Computed values

wurtzite InP (P63mc), (11-20)-oriented surface, 4.2 Å thick film; r²SCAN; surface energy: 0.56 J/m²; vs experiment: InP (F-43m): surface energy = 0.86 J/m² (single crystal, (110) face, indentation bend fracture)
rhombohedral Co1 Ni1 Si4 (R-3m), (11-20)-oriented surface, 7.5 Å thick film; PBE; work function Φ: 5.08 eV
rhombohedral Mg1 N8 Si4 Zn3 (R-3m); SevenNet-l3i5 (machine-learned potential); G_VRH: 79.30 GPa; aggregate Young's modulus Y (VRH): 214.8 GPa; C11: 507.2 GPa; C12: 197.6 GPa; C13: 102.1 GPa; C33: 426.5 GPa
rhombohedral La1 O3 Y1 (R32), (10-10)-oriented surface, 6.9 Å thick film; PBEsol; surface energy: 0.91 J/m²
α-Sn (Fd-3m), (111) surface, 3.8 Å film, hydrogen-capped; r²SCAN; nucleus-to-nucleus film thickness excluding hydrogen atoms: 0.835 angstrom; minimum interatomic distance excluding H atoms: 2.807 angstrom
CuTlSe2 (I-42d), (110) surface, 4.1 Å film; HSE06; ionization potential: 5.39 eV
trigonal ordered Ga0.5Al0.5N (P3m1), point defect In_Al (site 2 of 2), 1-in-8 replacement; PBEsol; calculated width of the largest electronic gap close to EF: 2.445 eV; calculated energy gap between occupied and unoccupied states: 2.445 eV
Pb2MgSeTe2 (I4mm), (110) surface, 6.3 Å film; PBEsol; calculated VBM–CBM gap: 0.66 eV
trigonal Cd1 Mg1 S1 Se1 (P3m1), (11-20)-oriented surface, 10.4 Å thick film; PBEsol; ionization potential: 5.96 eV
tetragonal Cl8 Li2 Mn1 Na4 (I4/mmm), point defect Se_Cl (next to 2 Li and 4 Na), 1-in-16 replacement; r²SCAN (remark: doubtful: the moment doesn't fit the electron count, so bands are partly filled on this k-mesh); total spin magnetic moment of the cell: 10.75 μ_B; max. atomic spin moment ms: 4.414 μ_B
monoclinic S2 Se2 Sn1 Ti1 (Pm), isolated sheet, 4-layer stack; PBE+D3(BJ) (remark: doubtful); work function Φ: 5.92 eV
orthorhombic Ni1 Si2 Zr1 (Pmn21), (100)-oriented surface, 3.8 Å thick film; PBE (remark: doubtful); work function Φ: 4.14 eV